Relaxed structures from a DFT study of Co at the Σ9 (221)[1-10] symmetric tilt grain boundary in fcc Ir

They can include metastable forms and reference structures, such as a clean host or a free molecule. Learned potentials proposed many of the starting structures, and made any amorphous part.

A periodic cell (CoIr151, net moment 2.2 μB), relaxed in r2SCAN with the first 24 atoms held:
152
Lattice="5.4376 8.1564 0 -5.4376 8.1564 0 0 0 24.9579" pbc="T T T"
Ir -3.399 6.175 0.545
Ir -0.68 6.175 0.545
Ir 2.039 6.175 0.545
Ir -0.68 14.331 0.545
Ir -4.758 8.354 1.165
Ir -2.039 8.355 1.165
Ir 0.68 8.355 1.165
Ir 3.399 8.355 1.165
Ir -0.68 2.534 1.722
Ir -3.399 10.689 1.722
Ir -0.68 10.69 1.722
Ir 2.039 10.69 1.722
Ir -2.039 6.612 23.236
Ir 0.68 6.612 23.236
Ir 3.399 6.612 23.236
Ir 0.68 14.768 23.236
Ir -0.68 4.277 23.792
Ir 2.039 4.277 23.792
Ir -0.68 12.433 23.792
Ir 2.039 12.433 23.792
Ir 0.68 2.096 24.413
Ir -2.039 10.253 24.413
Ir 0.68 10.253 24.413
Ir 3.399 10.253 24.413
Ir -2.04 4.756 2.404
Ir 0.68 4.756 2.404
Ir -2.04 12.913 2.405
Ir 0.679 12.913 2.404
Ir -3.398 7.021 3.056
Ir -0.68 7.02 3.056
Ir 2.039 7.021 3.056
Ir -0.679 15.177 3.059
Ir 0.679 1.141 3.678
Ir -2.041 9.294 3.683
Ir 0.681 9.294 3.683
Ir 3.399 9.298 3.678
Ir -0.68 3.396 4.306
Ir 2.039 3.397 4.309
Ir -0.681 11.553 4.308
Ir 2.037 11.554 4.309
Ir -2.042 5.664 4.978
Ir 0.68 5.664 4.977
Ir 3.4 5.667 4.98
Ir 0.677 13.823 4.98
Ir -3.396 7.949 5.601
Ir 4.758 7.949 5.604
Ir -0.679 7.95 5.605
Ir 2.038 7.95 5.602
Ir 0.681 2.038 6.244
Ir -2.037 10.198 6.243
Ir 0.678 10.197 6.242
Ir 3.397 10.195 6.243
Ir -0.68 4.284 6.88
Ir 2.047 4.287 6.883
Ir 2.03 12.443 6.883
Ir -0.68 12.45 6.9
Ir -2.041 6.569 7.505
Ir 0.683 6.568 7.505
Ir 3.405 6.568 7.518
Ir 0.675 14.725 7.517
Ir -3.399 8.835 8.173
Ir -0.68 8.839 8.174
Ir 2.039 8.835 8.172
Ir 4.758 8.828 8.176
Ir 0.684 2.933 8.808
Ir -2.03 11.11 8.806
Ir 0.67 11.108 8.806
Ir 3.393 11.09 8.807
Ir -3.415 5.21 9.421
Ir -0.68 5.21 9.421
Ir 2.054 5.209 9.421
Co -0.68 13.364 9.404
Ir -4.765 7.459 10.07
Ir -2.042 7.476 10.069
Ir 0.682 7.476 10.069
Ir 3.406 7.459 10.071
Ir -0.68 9.71 10.747
Ir -0.679 1.537 10.757
Ir -3.403 9.696 10.754
Ir 2.043 9.695 10.754
Ir -2.04 3.881 11.313
Ir 0.678 3.881 11.314
Ir -2.016 12.049 11.296
Ir 0.656 12.049 11.296
Ir -3.404 6.052 11.926
Ir -0.68 6.058 11.928
Ir 2.044 6.053 11.926
Ir -0.68 14.214 11.886
Ir 0.681 1.982 13.019
Ir -2.04 10.141 13.012
Ir 0.681 10.141 13.013
Ir 3.399 10.139 13.019
Ir 4.758 7.949 13.633
Ir -3.401 7.957 13.636
Ir -0.68 7.968 13.631
Ir 2.041 7.957 13.636
Ir -2.041 5.622 14.192
Ir 0.677 5.623 14.193
Ir 3.399 5.621 14.192
Ir 0.675 13.778 14.193
Ir -0.681 3.399 14.876
Ir 2.037 3.399 14.877
Ir -0.681 11.554 14.874
Ir 2.039 11.555 14.877
Ir 0.677 1.132 15.529
Ir -2.042 9.291 15.527
Ir 0.68 9.29 15.527
Ir 3.399 9.288 15.528
Ir -0.68 7.016 16.149
Ir 2.039 7.015 16.15
Ir -0.68 15.17 16.147
Ir -3.399 7.015 16.15
Ir -2.04 4.76 16.778
Ir 0.68 4.76 16.778
Ir -2.04 12.916 16.778
Ir 0.679 12.915 16.778
Ir -0.68 2.491 17.449
Ir -3.399 10.647 17.449
Ir -0.68 10.648 17.448
Ir 2.039 10.647 17.449
Ir -4.759 8.361 18.077
Ir -2.04 8.363 18.075
Ir 0.679 8.363 18.075
Ir 3.398 8.361 18.077
Ir -3.399 6.117 18.714
Ir -0.68 6.117 18.713
Ir 2.039 6.117 18.714
Ir -0.68 14.273 18.714
Ir -2.039 3.871 19.351
Ir 0.679 3.871 19.351
Ir -2.04 12.028 19.351
Ir 0.68 12.028 19.351
Ir -0.68 1.586 19.979
Ir -3.399 9.742 19.978
Ir -0.68 9.743 19.978
Ir 2.039 9.742 19.978
Ir -2.04 7.475 20.65
Ir 0.679 7.475 20.65
Ir -4.759 7.475 20.65
Ir 3.398 7.475 20.65
Ir -3.399 5.219 21.277
Ir -0.681 5.219 21.276
Ir 2.038 5.219 21.277
Ir -0.68 13.375 21.277
Ir 0.68 2.944 21.9
Ir -2.039 11.101 21.899
Ir 0.68 11.1 21.899
Ir 3.399 11.101 21.9
Ir -3.398 8.836 22.552
Ir -0.679 8.836 22.552
Ir 2.04 8.836 22.552
Ir 4.759 8.836 22.552

A periodic cell (CoIr151, net moment 2.6 μB), relaxed in r2SCAN with the first 24 atoms held:
152
Lattice="5.4376 8.1564 0 -5.4376 8.1564 0 0 0 24.9579" pbc="T T T"
Ir -3.399 6.175 0.545
Ir -0.68 6.175 0.545
Ir 2.039 6.175 0.545
Ir -0.68 14.331 0.545
Ir -4.758 8.354 1.165
Ir -2.039 8.355 1.165
Ir 0.68 8.355 1.165
Ir 3.399 8.355 1.165
Ir -0.68 2.534 1.722
Ir -3.399 10.689 1.722
Ir -0.68 10.69 1.722
Ir 2.039 10.69 1.722
Ir -2.039 6.612 23.236
Ir 0.68 6.612 23.236
Ir 3.399 6.612 23.236
Ir 0.68 14.768 23.236
Ir -0.68 4.277 23.792
Ir 2.039 4.277 23.792
Ir -0.68 12.433 23.792
Ir 2.039 12.433 23.792
Ir 0.68 2.096 24.413
Ir -2.039 10.253 24.413
Ir 0.68 10.253 24.413
Ir 3.399 10.253 24.413
Ir -2.039 4.754 2.403
Ir 0.68 4.754 2.4
Ir -2.04 12.912 2.404
Ir 0.679 12.911 2.4
Ir -3.403 7.016 3.059
Ir -0.674 7.016 3.059
Ir 2.04 7.022 3.055
Ir -0.68 15.178 3.055
Ir 0.681 1.14 3.68
Ir -2.039 9.297 3.679
Ir 0.679 9.297 3.679
Ir 3.399 9.296 3.678
Ir -0.679 3.394 4.307
Ir 2.04 3.396 4.308
Ir -0.681 11.553 4.308
Ir 2.038 11.551 4.308
Ir -2.04 5.665 4.977
Ir 0.677 5.663 4.972
Ir 3.398 5.658 4.977
Ir 0.681 13.819 4.971
Ir -3.395 7.949 5.604
Ir -0.682 7.95 5.604
Ir 2.038 7.946 5.604
Ir 4.759 7.946 5.605
Ir 0.69 2.039 6.246
Ir 0.669 10.196 6.246
Ir 3.399 10.191 6.241
Ir -2.039 10.202 6.251
Ir -0.677 4.28 6.877
Ir 2.042 4.282 6.887
Ir -0.682 12.438 6.886
Ir 2.036 12.437 6.877
Ir -2.039 6.57 7.504
Ir 0.681 6.561 7.501
Ir 3.399 6.555 7.506
Ir 0.679 14.718 7.502
Ir -0.689 8.85 8.174
Ir 2.035 8.832 8.175
Ir 4.763 8.832 8.175
Ir -3.388 8.851 8.175
Ir 0.691 2.929 8.803
Co -2.039 11.082 8.822
Ir 0.667 11.086 8.803
Ir 3.398 11.089 8.801
Ir -3.403 5.21 9.418
Ir -0.676 5.21 9.418
Ir 2.045 5.193 9.415
Ir -0.686 13.349 9.415
Ir -4.758 7.473 10.073
Ir -2.039 7.483 10.069
Ir 0.68 7.472 10.072
Ir 3.399 7.47 10.072
Ir -3.393 9.696 10.744
Ir -0.686 9.696 10.743
Ir -0.679 1.533 10.759
Ir 2.039 9.69 10.758
Ir -2.04 3.877 11.304
Ir 0.688 3.874 11.299
Ir -2.039 12.027 11.288
Ir 0.671 12.031 11.299
Ir -3.401 6.053 11.929
Ir -0.679 6.053 11.929
Ir 2.043 6.051 11.929
Ir -0.685 14.208 11.929
Ir 0.684 1.986 13.019
Ir -2.038 10.135 13.007
Ir 0.677 10.143 13.019
Ir 3.4 10.142 13.02
Ir -3.399 7.958 13.636
Ir -0.68 7.958 13.636
Ir 2.038 7.963 13.633
Ir 4.758 7.963 13.634
Ir -2.042 5.623 14.195
Ir 0.678 5.625 14.197
Ir 3.396 5.628 14.201
Ir 0.677 13.781 14.197
Ir -0.679 3.4 14.877
Ir 2.039 3.402 14.877
Ir -0.682 11.559 14.876
Ir 2.036 11.557 14.877
Ir 0.68 1.135 15.53
Ir -2.04 9.293 15.525
Ir 0.678 9.292 15.529
Ir 3.398 9.291 15.528
Ir -3.399 7.018 16.153
Ir -0.681 7.018 16.153
Ir 2.039 7.018 16.152
Ir -0.68 15.175 16.152
Ir -2.04 4.76 16.778
Ir 0.679 4.762 16.779
Ir -2.04 12.918 16.78
Ir 0.68 12.918 16.779
Ir -0.68 2.493 17.45
Ir 2.039 10.649 17.45
Ir -3.399 10.649 17.45
Ir -0.68 10.649 17.45
Ir -4.759 8.364 18.078
Ir -2.04 8.365 18.076
Ir 0.679 8.364 18.078
Ir 3.398 8.364 18.078
Ir -3.399 6.118 18.714
Ir -0.68 6.118 18.715
Ir 2.039 6.119 18.715
Ir -0.68 14.275 18.715
Ir -2.039 3.873 19.352
Ir 0.68 3.873 19.352
Ir -2.039 12.029 19.352
Ir 0.68 12.029 19.352
Ir -0.68 1.587 19.979
Ir -3.399 9.744 19.979
Ir -0.68 9.744 19.979
Ir 2.039 9.743 19.979
Ir -2.04 7.476 20.65
Ir -4.758 7.476 20.651
Ir 0.679 7.476 20.651
Ir 3.398 7.476 20.651
Ir -3.399 5.22 21.278
Ir -0.681 5.22 21.277
Ir 2.038 5.22 21.277
Ir -0.68 13.376 21.278
Ir 0.68 2.945 21.9
Ir -2.039 11.101 21.9
Ir 0.68 11.101 21.9
Ir 3.399 11.101 21.9
Ir -3.398 8.837 22.553
Ir -0.679 8.836 22.552
Ir 2.04 8.836 22.552
Ir 4.759 8.836 22.552

A periodic cell (CoIr151, net moment 2.2 μB), relaxed in r2SCAN with the first 24 atoms held:
152
Lattice="5.4376 8.1564 0 -5.4376 8.1564 0 0 0 24.9579" pbc="T T T"
Ir -3.399 6.175 0.545
Ir -0.68 6.175 0.545
Ir 2.039 6.175 0.545
Ir -0.68 14.331 0.545
Ir -4.758 8.354 1.165
Ir -2.039 8.355 1.165
Ir 0.68 8.355 1.165
Ir 3.399 8.355 1.165
Ir -0.68 2.534 1.722
Ir -3.399 10.689 1.722
Ir -0.68 10.69 1.722
Ir 2.039 10.69 1.722
Ir -2.039 6.612 23.236
Ir 0.68 6.612 23.236
Ir 3.399 6.612 23.236
Ir 0.68 14.768 23.236
Ir -0.68 4.277 23.792
Ir 2.039 4.277 23.792
Ir -0.68 12.433 23.792
Ir 2.039 12.433 23.792
Ir 0.68 2.096 24.413
Ir -2.039 10.253 24.413
Ir 0.68 10.253 24.413
Ir 3.399 10.253 24.413
Ir -2.039 4.754 2.404
Ir 0.68 4.756 2.404
Ir -2.04 12.911 2.404
Ir 0.679 12.912 2.404
Ir -3.398 7.02 3.057
Ir -0.68 7.02 3.057
Ir 2.04 7.02 3.057
Ir -0.68 15.176 3.057
Ir 0.68 1.139 3.678
Ir -2.039 9.293 3.688
Ir 0.68 9.296 3.678
Ir 3.399 9.295 3.679
Ir -0.679 3.394 4.307
Ir 2.037 3.394 4.306
Ir -0.679 11.55 4.306
Ir 2.038 11.55 4.307
Ir -2.04 5.66 4.978
Ir 0.679 5.661 4.976
Ir 3.398 5.66 4.981
Ir 0.678 13.818 4.976
Ir -3.403 7.94 5.611
Ir -0.675 7.941 5.611
Ir 2.04 7.947 5.604
Ir 4.758 7.947 5.604
Ir 0.683 2.037 6.243
Ir -2.039 10.186 6.23
Ir 0.677 10.193 6.243
Ir 3.398 10.192 6.242
Ir -0.679 4.281 6.879
Ir 2.043 4.278 6.885
Ir -0.685 12.435 6.885
Ir 2.037 12.438 6.879
Ir -2.038 6.567 7.51
Ir 0.682 6.565 7.506
Ir 3.4 6.562 7.51
Ir 0.679 14.722 7.506
Ir -3.398 8.838 8.182
Ir -0.68 8.837 8.183
Ir 2.04 8.834 8.177
Ir 4.757 8.834 8.178
Ir 0.685 2.936 8.81
Ir -2.04 11.093 8.825
Ir 0.674 11.093 8.81
Ir 3.398 11.089 8.806
Ir -3.402 5.21 9.426
Ir -0.677 5.209 9.425
Ir 2.05 5.201 9.435
Ir -0.691 13.357 9.436
Ir -4.755 7.474 10.081
Ir -2.039 7.475 10.076
Ir 0.677 7.474 10.081
Ir 3.398 7.46 10.082
Ir -0.676 1.534 10.762
Ir -3.397 9.716 10.759
Ir -0.681 9.715 10.76
Ir 2.036 9.69 10.762
Ir -2.039 3.879 11.316
Ir 0.685 3.878 11.311
Co -2.039 12.038 11.326
Ir 0.674 12.034 11.31
Ir 2.063 6.032 11.934
Ir -3.399 6.054 11.931
Ir -0.681 6.055 11.93
Ir -0.705 14.188 11.934
Ir 0.683 1.985 13.02
Ir -2.039 10.146 12.986
Ir 0.677 10.142 13.021
Ir 3.399 10.139 13.022
Ir -3.403 7.961 13.635
Ir -0.677 7.961 13.635
Ir 2.04 7.962 13.635
Ir 4.756 7.963 13.635
Ir -2.041 5.626 14.195
Ir 0.678 5.631 14.194
Ir 3.396 5.626 14.199
Ir 0.677 13.786 14.193
Ir -0.681 3.402 14.878
Ir 2.042 3.403 14.869
Ir -0.686 11.559 14.869
Ir 2.037 11.559 14.879
Ir 0.682 1.139 15.532
Ir -2.04 9.294 15.523
Ir 0.676 9.295 15.531
Ir 3.397 9.29 15.525
Ir -3.399 7.019 16.151
Ir -0.68 7.019 16.151
Ir 2.038 7.019 16.153
Ir -0.679 15.176 16.152
Ir -2.04 4.762 16.779
Ir 0.68 4.762 16.777
Ir -2.04 12.919 16.778
Ir 0.678 12.918 16.777
Ir -0.681 2.493 17.449
Ir 2.04 10.649 17.448
Ir -3.399 10.652 17.448
Ir -0.68 10.652 17.447
Ir -4.758 8.365 18.078
Ir -2.04 8.366 18.073
Ir 0.678 8.366 18.077
Ir 3.397 8.365 18.078
Ir -3.399 6.119 18.714
Ir -0.68 6.119 18.714
Ir 2.039 6.119 18.714
Ir -0.68 14.276 18.714
Ir -2.039 3.873 19.352
Ir 0.68 3.873 19.351
Ir -2.039 12.03 19.352
Ir 0.679 12.03 19.352
Ir -0.68 1.588 19.979
Ir -3.399 9.745 19.978
Ir -0.681 9.745 19.978
Ir 2.039 9.744 19.979
Ir -2.04 7.476 20.649
Ir -4.758 7.476 20.651
Ir 0.679 7.476 20.65
Ir 3.398 7.476 20.651
Ir -3.399 5.22 21.276
Ir -0.681 5.22 21.276
Ir 2.038 5.22 21.277
Ir -0.68 13.376 21.277
Ir 0.68 2.945 21.9
Ir -2.039 11.101 21.899
Ir 0.68 11.101 21.899
Ir 3.399 11.101 21.899
Ir -3.398 8.836 22.551
Ir -0.679 8.836 22.551
Ir 2.04 8.837 22.553
Ir 4.759 8.836 22.552

A periodic cell (CoIr151, net moment 2 μB), relaxed in r2SCAN with the first 24 atoms held:
152
Lattice="5.4376 8.1564 0 -5.4376 8.1564 0 0 0 24.9579" pbc="T T T"
Ir -3.399 6.175 0.545
Ir -0.68 6.175 0.545
Ir 2.039 6.175 0.545
Ir -0.68 14.331 0.545
Ir -4.758 8.354 1.165
Ir -2.039 8.355 1.165
Ir 0.68 8.355 1.165
Ir 3.399 8.355 1.165
Ir -0.68 2.534 1.722
Ir -3.399 10.689 1.722
Ir -0.68 10.69 1.722
Ir 2.039 10.69 1.722
Ir -2.039 6.612 23.236
Ir 0.68 6.612 23.236
Ir 3.399 6.612 23.236
Ir 0.68 14.768 23.236
Ir -0.68 4.277 23.792
Ir 2.039 4.277 23.792
Ir -0.68 12.433 23.792
Ir 2.039 12.433 23.792
Ir 0.68 2.096 24.413
Ir -2.039 10.253 24.413
Ir 0.68 10.253 24.413
Ir 3.399 10.253 24.413
Ir -2.039 4.756 2.405
Ir 0.679 4.755 2.406
Ir -2.04 12.913 2.415
Ir 0.68 12.912 2.405
Ir -3.399 7.021 3.057
Ir -0.679 7.021 3.057
Ir 2.039 7.021 3.057
Ir -0.679 15.178 3.057
Ir 0.679 1.139 3.678
Ir -2.039 9.296 3.679
Ir 0.68 9.296 3.678
Ir 3.398 9.295 3.683
Ir -0.681 3.394 4.308
Ir 2.034 3.39 4.312
Ir -0.676 11.547 4.312
Ir 2.04 11.551 4.307
Ir -2.04 5.663 4.978
Ir 0.68 5.665 4.979
Ir 3.398 5.659 4.967
Ir 0.678 13.822 4.98
Ir -3.399 7.949 5.606
Ir -0.679 7.948 5.606
Ir 2.042 7.947 5.609
Ir 4.755 7.947 5.609
Ir 0.679 2.035 6.244
Ir -2.039 10.197 6.242
Ir 0.681 10.192 6.243
Ir 3.399 10.191 6.244
Ir -0.68 4.281 6.881
Ir 2.04 4.286 6.882
Ir -0.681 12.442 6.882
Ir 2.038 12.437 6.881
Ir -2.038 6.566 7.507
Ir 0.686 6.572 7.513
Ir 3.399 6.574 7.52
Ir 0.674 14.728 7.512
Ir -3.4 8.838 8.175
Ir -0.678 8.839 8.175
Ir 2.047 8.825 8.196
Ir 4.751 8.826 8.195
Ir 0.679 2.932 8.805
Ir -2.039 11.091 8.805
Ir 0.68 11.088 8.805
Ir 3.398 11.076 8.812
Ir -3.401 5.208 9.425
Ir -0.677 5.208 9.425
Ir 2.049 5.231 9.423
Ir -0.69 13.387 9.423
Ir -4.749 7.474 10.074
Ir -2.039 7.476 10.076
Ir 0.671 7.473 10.074
Co 3.398 7.476 10.071
Ir -0.689 1.533 10.757
Ir -3.402 9.695 10.758
Ir -0.675 9.696 10.758
Ir 2.05 9.689 10.758
Ir -2.039 3.883 11.314
Ir 0.683 3.879 11.311
Ir 0.677 12.036 11.312
Ir -2.039 12.051 11.309
Ir -3.403 6.058 11.932
Ir -0.675 6.057 11.933
Ir 2.045 6.058 11.921
Ir -0.687 14.216 11.92
Ir 0.681 1.986 13.021
Ir -2.038 10.145 13.017
Ir 0.681 10.142 13.022
Ir 3.4 10.143 13.018
Ir -3.4 7.965 13.634
Ir -0.679 7.965 13.634
Ir 2.041 7.965 13.627
Ir 4.756 7.964 13.628
Ir -2.041 5.627 14.2
Ir 0.683 5.629 14.194
Ir 3.397 5.624 14.188
Ir 0.673 13.785 14.193
Ir -0.681 3.403 14.878
Ir 2.038 3.403 14.878
Ir -0.68 11.559 14.878
Ir 2.038 11.559 14.879
Ir 0.678 1.138 15.531
Ir -2.04 9.294 15.528
Ir 0.68 9.293 15.531
Ir 3.398 9.294 15.528
Ir -3.4 7.018 16.15
Ir -0.679 7.018 16.149
Ir 2.039 7.021 16.149
Ir -0.68 15.178 16.149
Ir -2.039 4.763 16.78
Ir 0.68 4.764 16.778
Ir -2.039 12.921 16.777
Ir 0.679 12.92 16.778
Ir -0.68 2.494 17.451
Ir -3.398 10.651 17.45
Ir -0.68 10.651 17.45
Ir 2.039 10.651 17.451
Ir -4.759 8.365 18.077
Ir -2.04 8.364 18.076
Ir 0.679 8.365 18.077
Ir 3.398 8.365 18.077
Ir -3.399 6.12 18.714
Ir -0.68 6.12 18.714
Ir 2.039 6.12 18.715
Ir -0.68 14.276 18.714
Ir -2.039 3.874 19.352
Ir 0.68 3.874 19.351
Ir -2.039 12.029 19.351
Ir 0.68 12.03 19.351
Ir -0.68 1.588 19.979
Ir -3.399 9.744 19.978
Ir -0.68 9.744 19.978
Ir 2.039 9.745 19.979
Ir -4.758 7.477 20.651
Ir -2.04 7.477 20.651
Ir 0.679 7.477 20.651
Ir 3.398 7.477 20.651
Ir -3.399 5.22 21.277
Ir -0.68 5.221 21.277
Ir 2.039 5.22 21.277
Ir -0.68 13.377 21.277
Ir 0.68 2.945 21.9
Ir -2.039 11.102 21.899
Ir 0.68 11.102 21.9
Ir 3.399 11.101 21.9
Ir -3.398 8.836 22.552
Ir -0.679 8.837 22.552
Ir 2.04 8.836 22.553
Ir 4.759 8.836 22.552

A periodic cell (CoIr151, net moment 2.2 μB), relaxed in r2SCAN with the first 24 atoms held:
152
Lattice="5.4376 8.1564 0 -5.4376 8.1564 0 0 0 24.9579" pbc="T T T"
Ir -3.399 6.175 0.545
Ir -0.68 6.175 0.545
Ir 2.039 6.175 0.545
Ir -0.68 14.331 0.545
Ir -4.758 8.354 1.165
Ir -2.039 8.355 1.165
Ir 0.68 8.355 1.165
Ir 3.399 8.355 1.165
Ir -0.68 2.534 1.722
Ir -3.399 10.689 1.722
Ir -0.68 10.69 1.722
Ir 2.039 10.69 1.722
Ir -2.039 6.612 23.236
Ir 0.68 6.612 23.236
Ir 3.399 6.612 23.236
Ir 0.68 14.768 23.236
Ir -0.68 4.277 23.792
Ir 2.039 4.277 23.792
Ir -0.68 12.433 23.792
Ir 2.039 12.433 23.792
Ir 0.68 2.096 24.413
Ir -2.039 10.253 24.413
Ir 0.68 10.253 24.413
Ir 3.399 10.253 24.413
Ir -2.04 4.758 2.405
Ir 0.68 4.759 2.406
Ir -2.04 12.915 2.408
Ir 0.679 12.915 2.408
Ir -3.398 7.024 3.058
Ir -0.68 7.025 3.058
Ir 2.039 7.025 3.058
Ir -0.68 15.181 3.059
Ir 0.679 1.145 3.68
Ir -2.039 9.302 3.683
Ir 0.679 9.303 3.683
Ir 3.399 9.302 3.68
Ir -0.68 3.402 4.308
Ir 2.038 3.401 4.31
Ir -0.68 11.561 4.317
Ir 2.039 11.557 4.31
Ir -2.041 5.671 4.979
Ir 0.679 5.671 4.979
Ir 3.398 5.672 4.982
Ir 0.678 13.829 4.982
Ir -3.398 7.956 5.607
Ir -0.68 7.955 5.609
Ir 2.039 7.956 5.606
Ir 4.758 7.955 5.609
Ir 0.68 2.047 6.243
Ir 3.398 10.204 6.243
Ir -2.042 10.201 6.252
Ir 0.682 10.201 6.251
Ir -0.68 4.292 6.88
Ir 2.04 4.293 6.884
Ir 2.037 12.45 6.884
Ir -0.68 12.45 6.889
Ir -2.04 6.576 7.511
Ir 0.681 6.576 7.511
Ir 3.401 6.58 7.517
Ir 0.679 14.736 7.517
Ir -3.398 8.85 8.178
Ir 2.039 8.849 8.178
Ir 4.758 8.847 8.18
Ir -0.679 8.854 8.18
Ir 0.679 2.946 8.81
Ir -2.038 11.11 8.824
Ir 0.677 11.11 8.823
Ir 3.398 11.102 8.81
Ir -3.41 5.223 9.439
Ir -0.681 5.221 9.427
Ir 2.049 5.224 9.438
Ir -0.681 13.384 9.46
Ir -4.758 7.488 10.091
Ir -2.041 7.492 10.075
Ir 0.681 7.493 10.075
Ir 3.399 7.487 10.091
Ir -0.68 1.544 10.767
Ir -3.4 9.716 10.758
Ir -0.679 9.724 10.757
Ir 2.041 9.716 10.758
Ir -2.041 3.892 11.326
Ir 0.68 3.892 11.326
Ir -2.034 12.086 11.358
Ir 0.673 12.082 11.355
Ir -3.399 6.078 11.925
Ir -0.681 6.076 11.928
Ir 2.035 6.079 11.924
Co -0.681 14.258 11.92
Ir 0.681 1.976 13.022
Ir -2.037 10.128 13.019
Ir 0.68 10.128 13.02
Ir 3.398 10.132 13.022
Ir 4.758 7.932 13.605
Ir -3.402 7.951 13.64
Ir -0.68 7.953 13.647
Ir 2.042 7.951 13.64
Ir 3.41 5.591 14.141
Ir 0.665 13.75 14.145
Ir -2.043 5.606 14.188
Ir 0.678 5.606 14.189
Ir -0.681 3.389 14.881
Ir 2.037 3.389 14.876
Ir -0.681 11.548 14.874
Ir 2.039 11.546 14.877
Ir 0.676 1.12 15.526
Ir -2.04 9.279 15.529
Ir 0.679 9.279 15.529
Ir 3.402 9.275 15.526
Ir -3.4 7 16.145
Ir 2.04 7 16.145
Ir -0.68 15.148 16.117
Ir -0.68 7.003 16.152
Ir -2.041 4.751 16.779
Ir 0.681 4.751 16.778
Ir -2.039 12.908 16.774
Ir 0.679 12.907 16.774
Ir -0.68 2.482 17.449
Ir -3.401 10.637 17.445
Ir -0.68 10.64 17.447
Ir 2.042 10.636 17.445
Ir -4.761 8.351 18.07
Ir -2.042 8.352 18.071
Ir 0.681 8.352 18.072
Ir 3.401 8.351 18.071
Ir -3.4 6.11 18.712
Ir -0.68 6.109 18.714
Ir 2.041 6.11 18.712
Ir -0.68 14.268 18.708
Ir -2.04 12.021 19.346
Ir 0.68 12.022 19.346
Ir -2.039 3.865 19.351
Ir 0.679 3.865 19.352
Ir -0.68 1.579 19.977
Ir -3.4 9.735 19.975
Ir -0.68 9.734 19.973
Ir 2.04 9.735 19.975
Ir -4.759 7.47 20.648
Ir -2.04 7.47 20.65
Ir 0.68 7.47 20.649
Ir 3.398 7.47 20.648
Ir -3.4 5.214 21.276
Ir -0.68 5.215 21.276
Ir 2.039 5.214 21.276
Ir -0.68 13.371 21.274
Ir 0.68 2.941 21.899
Ir -2.039 11.097 21.895
Ir 0.68 11.097 21.895
Ir 3.399 11.097 21.898
Ir -3.398 8.834 22.551
Ir -0.679 8.834 22.55
Ir 2.04 8.834 22.551
Ir 4.759 8.834 22.552
